Task: estimate the PBEsol result for the (11-20) surface of Mg2AsI (P3m1) (6.2 Å film).
Answer: γ_surf 0.6 J/m²

Task: estimate the WC result for a rutile NiF₂(001) slab (P4₂/mnm, No. 136) (4.6 Å thick layer) (remark: doubtful).
Answer: γ_surf 1.0 J/m²

Q: What does EAM (force field) give for a dhcp Co(0001) slab (14.1 Å thick layer)?
A: The γ_surf is 2.3 J/m².
Experimentally, Co (Fm-3m) has a mean surface energy of 2.282 J/m² (high temperature, near melting point).

Q: What does LDA give for a monoclinic Sn₄Ni₃(001) slab (C2/m, No. 12) (10.0 Å thick layer) (remark: doubtful: it includes the strain energy of another functional's geometry)?
A: The γ_surf is 1.3 J/m².